{"formula": "reduced-density amorphous InGaZnO₄ (ρ = 5.53 g cm⁻³)", "case": "In atom (neighbours O at 2.09, 2.12, 2.22 and 2.32 Å; H at 2.13 Å; nearest metal Zn at 3.00 Å; 2.13 Å from the defect) with the most spin in its sphere at an O vacancy holding one H (charge 0; as H on metal; the missing O was bonded to 1 In and 2 Ga; nearest metals Ga at 1.7 Å, In at 2.3 Å, Ga at 2.5 Å, Ga at 3.5 Å and Zn at 3.6 Å)", "xc": "r2SCAN meta-GGA", "remark": "a learned potential made the glass; it may ionize in a larger cell; this form is never the stable one in HSE06", "Ns↑ − Ns↓ in the atom's PAW sphere [electrons]": 0.109, "p-electron spin moment of the atom within its PAW sphere [electrons]": 0.059, "d-projected spin population within the atomic PAW sphere [electrons]": 0.007}
{"formula": "aqueous cleavage of the Sn-O bond of Sn(OH)3-OSn(OH)2CH3 (a cluster model of a tin-oxo resist) by F⁻", "case": "3 extra explicit H2O, [etchant] = 1 M, incoming ligand coordinates to the metal first", "xc": "PBE0-D3(BJ)/SMD//B3LYP-D4", "remark": "this method missed its lab check; the metal has fewer neighbors than in many solids, so may react far more easily than its film; the metal may hold too few waters; ωB97M-V's barriers on metals are below measured ones; forms with a further bridge, which can be much lower, were left out", "overall free-energy barrier ΔG‡ (25 °C, largest climb from the reactants or any earlier minimum) [kJ/mol]": 38.3, "log10 of the Eyring rate constant per bond (s⁻¹) at 25 °C and 1 M etchant": 6.1}
{"formula": "insertion WCl₅(g) + SiH₂(g) → W(SiH₂Cl)Cl₄(g)", "xc": "ωB97X-D3(BJ)", "remark": "the bond is only partly broken in the product", "W Hirshfeld charge (product) [e]": 0.35, "Si Hirshfeld charge (product) [e]": 0.25}
{"formula": "baddeleyite-type HfO₂", "case": "copper atom occupying a hafnium lattice site, ground-state configuration in each charge state", "xc": "DD-r2SCAN", "remark": "the supercell may bias an open shell's anisotropy; not checked against measurements", "rate of change of the formation energy with equibiaxial tensile strain in (001), charge -2, Fermi level at the top of the valence band [meV/%]": -103, "strain coefficient of the formation energy for uniaxial stress along [100], tension positive, charge state q = -2, EF = VBM [meV/%]": -75}
{"formula": "SiCl₄ adsorbed on α-cristobalite SiO₂(101) with 4.9 Cl per nm²", "case": "undissociated, 0.61 molecules/nm²", "xc": "RPBE-D3//r2SCAN+rVV10", "remark": "not checked against measurements", "adsorption energy (negative if bound) [eV]": -0.27}
{"formula": "CH₃C(CH₂)NH₂(ads) → CH₂C(CH₂)NH₂(ads) + H(ads) on Si-terminated NiSi₂(111)", "xc": "optB88-vdW//rev-vdW-DF2", "remark": "the same calculation in rev-vdW-DF2 missed its lab check", "activation energy from the adsorbed reactant [eV]": 0.58, "apparent activation energy relative to the gas-phase reactant [eV]": -0.57}
{"formula": "a-InGaZnO (In:Ga:Zn = 3:1:2)", "case": "O atom (bonded to 1 In, 1 Ga and 1 Zn; 3.81 Å from the defect) at interstitial H (charge -1; as H on metal; nearest metals Zn at 1.7 Å, In at 2.0 Å, Ga at 2.9 Å, Zn at 2.9 Å and Zn at 3.2 Å)", "xc": "r2SCAN meta-GGA", "remark": "such values missed their lab check; a learned potential made the glass; usually not the lowest form at this charge", "C_Q (e²qQ/h) of ¹⁷O [MHz]": 4.54, "ηQ": 0.65}
{"formula": "dissociation of adsorbed CN into C* and N* on Co(0001)", "xc": "optB88-vdW//rev-vdW-DF2", "remark": "not checked against measurements", "reaction energy relative to isolated adsorbed species, without coadsorbate interactions [eV]": 0.25}
{"formula": "gaseous PI2⁻", "case": "singlet, anion of: phosphorus diiodide", "xc": "ωB97X-D3(BJ)", "E_ZPE [eV]": 0.046}
{"formula": "the aqueous conversion of [LaF3(H2O)5] (distorted dodecahedral, singlet) to [LaF3(H2O)3] (octahedral, singlet)", "case": "balanced by liquid water", "xc": "PBE0-D3(BJ)/SMD//B3LYP-D4 with no outer waters", "remark": "not checked against measurements", "standard Gibbs energy change at 25 °C [kJ/mol]": -19.4}
{"formula": "gas-phase reaction Sb(NEtMe)3 + H2O → Sb(NEtMe)2(OH) + HNEtMe", "xc": "r2SCAN-D4//PBE0-D3(BJ)", "remark": "not checked against measurements; the barrier from the reactants' complex may be much higher", "Δ‡H (one step, 298 K, from separated reactants) [kJ/mol]": 8.0}
{"formula": "fragmentation of gaseous CF₂ClI⁺ to CF₂Cl⁺ and a neutral I atom", "xc": "ωB97M-V//ωB97X-D3(BJ)", "remark": "not checked against measurements", "fragmentation energy at 0 K [eV]": 0.40}
{"formula": "individual Mo atom on substrate-free graphene with an isolated C monovacancy", "case": "at its landing site", "xc": "r2SCAN+rVV10", "remark": "this method missed its lab check", "d⊥ from the sheet mid-plane [Å]": 1.43}
{"formula": "N adsorbed on clean Ir(111), coverage 3.9 nm⁻²", "case": "removal of one surface atom as Ir(g), surface unit cell of 0.76 nm²", "xc": "r2SCAN+rVV10", "remark": "not checked against measurements; an upper bound", "minimum removal energy over the sites sampled, any ligands coming from the surface [eV]": 8.73}
{"formula": "H + Al(CH₃)₂Cl → HCl + Al(CH₃)₂ (abstraction, gas phase)", "xc": "transition-state theory with Eckart tunneling on PBE0-D3(BJ)//ωB97X-D3(BJ)", "log10 of the bimolecular rate constant in cm³/(molecule·s) at 100 °C (high-pressure limit)": -19.6, "log10 of the bimolecular rate constant in cm³/(molecule·s) at 200 °C (high-pressure limit)": -17.6, "log10 of the bimolecular rate constant in cm³/(molecule·s) at 300 °C (high-pressure limit)": -16.4, "log10 of the bimolecular rate constant in cm³/(molecule·s) at 400 °C (high-pressure limit)": -15.5}
{"formula": "gas-phase EI fragmentation pathway RuH₂Cl + e⁻ → RuHCl + H⁺ + 2e⁻", "xc": "B2GP-PLYP-D3(BJ)//ωB97X-D3(BJ)", "remark": "not checked against measurements; a species has a lower, rearranged form; a ground state's spin is unsure", "thermochemical onset at 0 K [eV]": 16.07}
{"formula": "the gas-phase oxygen transfer RhCl(CO)2 + N2O → RhOCl(CO)2 + N2", "xc": "r2SCAN-D4//ωB97X-D3(BJ)", "remark": "the same calculation in ωB97M-V missed its lab check on activation energies; part of the path wasn't followed, so the barrier may be higher", "transition-state enthalpy at 298 K (relative to the separated reactants, triplet path) [kJ/mol]": 173.6}
{"formula": "AlCl₃ adsorbed on bare tetragonal SrTiO₃(001) with TiO₂ termination", "case": "undissociated, 0.83 molecules/nm²", "xc": "RPBE-D3//r2SCAN+rVV10", "remark": "not checked against measurements; partly dissociated, with a bond stretched by over 18%; the real surface's reconstruction is left out", "adsorption energy using one-half the total energy of free Al₂Cl₆ as the zero [eV]": -2.74}
{"formula": "dissociative (e,2e) ionization of gas-phase SbCl₃(OH₂) to H₂O⁺ and neutral SbCl₃", "xc": "CCSD(T)//ωB97X-D3(BJ)", "remark": "not checked against measurements", "thermochemical onset at 0 K [eV]": 12.80}
{"formula": "reaction Ti(N(CH3)2)2(NH2)(Cp)* + H* → Ti(N(CH3)2)(NH2)(Cp)* + HN(CH3)2* on N/Ti-terminated TiN(100)", "xc": "optB88-vdW//rev-vdW-DF2", "remark": "the same calculation in rev-vdW-DF2 missed its lab check", "activation barrier from reactants adsorbed at infinite separation [eV]": 1.17}
{"formula": "the gas-phase ion-pair formation e⁻ + SiBr2I2 → SiBrI2⁺ + Br⁻ + e⁻", "xc": "B2GP-PLYP-D3(BJ)//ωB97X-D3(BJ)", "remark": "not checked against measurements", "thermochemical onset at 0 K [eV]": 7.64}
{"formula": "β-Ga₂O₃", "case": "magnesium atom occupying a gallium lattice site neighboring a hydrogen interstitial defect, charge +1, spin 1/2, on the Ga site with 6 O at a mean 2.00 Å, about C1 symmetry, nucleus: Ga with 4 O at 1.80 to 1.92 Å, 1.92 Å from the atom with the most spin", "xc": "DD-PBE0 on HSE06 geometries", "⁶⁹Ga nuclear quadrupole coupling eQV_zz/h [MHz]": 33.2, "net unpaired spin inside the atomic Voronoi polyhedron [electrons]": -0.005}
{"formula": "CuAl₂", "sg": "#140", "case": "I at a vacancy trap on the Cu sublattice", "xc": "r2SCAN+rVV10 on rescaled r2SCAN geometries", "remark": "not checked against measurements; the small cell strains the interstitial, raising its energy", "log10 of the vacancy concentration per host atom required to trap 50% of the I at 100 °C": -30.9, "log10 of the vacancy concentration per host atom required to trap 50% of the I at 400 °C": -17.4, "log10 of the vacancy concentration per host atom required to trap 50% of the I at 800 °C": -11.2}
{"formula": "the reaction CH3CH2CH2C* → CH3CH2CHC* + H* on Si-terminated C54-TiSi2(111)", "xc": "rev-vdW-DF2", "length of the breaking C-H bond in the transition state [Å]": 2.18, "absolute value of the transition-state imaginary frequency, frozen slab [cm⁻¹]": 173, "net QTAIM charge on the adsorbate in the transition state [e]": -2.11, "ZPE correction to the forward barrier [eV]": -0.11}
{"formula": "the gas-phase reaction ZrPh(OMe)3 → Zr(OMe)3 + Ph", "xc": "PBE0-D3(BJ)", "interatomic distance from zirconium to the carbon atom of the leaving ligand in the reactant [Å]": 2.247, "total Mayer-Wiberg bond order to the leaving ligand": 0.77, "relaxed force constant of the breaking bond [N/m]": 182, "Bader charge of the leaving ligand in the reactant [e]": -0.59, "De to unrelaxed fragments [kJ/mol]": 367}
{"formula": "isolated neutral Kr–Pt atom pair", "case": "lowest electronic state found, relative to the separated-atom limit", "xc": "scalar-relativistic Hartree-Fock", "remark": "not checked against measurements", "pair interaction energy at an interatomic distance of 0.35 Å [eV]": 9575.7, "pair interaction energy at an interatomic distance of 0.4 Å [eV]": 6599.3, "pair interaction energy at an interatomic distance of 0.45 Å [eV]": 4654.7, "pair interaction energy at an interatomic distance of 0.5 Å [eV]": 3308.0, "pair interaction energy at an interatomic distance of 0.6 Å [eV]": 1752.9, "pair interaction energy at an interatomic distance of 0.7 Å [eV]": 1009.5}
{"formula": "pristine Cu(111)", "case": "trihydrido(trimethylamine)aluminium adsorbed, 0.88 nm² surface unit cell", "xc": "r2SCAN+rVV10", "shortest distance from the molecule's Al to the surface's Cu [Å]": 2.46, "shortest distance from the molecule's H to the surface's Cu [Å]": 1.60, "percentage elongation of the most stretched Al-H bond of the adsorbate [%]": 11, "q_Bader of the adsorbed molecule [e]": 0.36}
{"formula": "gaseous GeMeF", "case": "name: fluoro(methyl)germanium", "xc": "binary-encounter-Bethe (BEB) theory on Hartree-Fock orbitals with an ωB97M-V threshold", "remark": "not checked against measurements", "peak electron-impact total ionization cross section (TICS) [Å²]": 7.06, "energy of the electron-impact ionisation cross-section maximum [eV]": 76}
{"formula": "3C-SiC", "sg": "#216", "case": "indium atom occupying a silicon lattice site, defect charge -1, carrier-phonon scattering not included", "xc": "HSE06 (partly with r2SCAN force constants) + T-matrix and Boltzmann transport", "remark": "the same calculation in r2SCAN missed its lab check on dopants that give free carriers; the defect's scattering is probably a little low; may not be converged in the phonon mesh; from a small supercell, whose images affect the defect strongly", "defect concentration nd that lowers κL by 10% at 300 K [cm^-3]": 1.6e+18, "defect concentration nd that lowers κL by 50% at 300 K [cm^-3]": 5.2e+19}
{"formula": "a-InGaZnO (In:Ga:Zn = 2:2:1)", "case": "O atom (neighbours Ga at 1.87 Å (which has 4 O), Zn at 2.03 Å (4 O), In at 2.26 Å (6 O), In at 2.61 Å (6 O)), undefected host, quenched structure no. 8", "xc": "HSE06 ΔSCF on r2SCAN geometries", "remark": "not checked against measurements; a learned potential made the glass", "O 1s chemical shift in binding energy, referenced to the average of all O sites in the defect-free film [eV]": -0.42}
{"formula": "ion-pair production in the gas phase (e + CrOBr → CrBr⁺ + O⁻ + e)", "xc": "ωB97M-V//ωB97X-D3(BJ)", "remark": "not checked against measurements; unsure, as CCSD(T) disagrees", "thermochemical onset at 0 K [eV]": 11.27}
{"formula": "Li2AgSn", "sg": "F-43m", "xc": "RPBE", "remark": "not checked against measurements", "Drude plasma frequency squared, (ħω_p,D)² [eV²]": 39.0}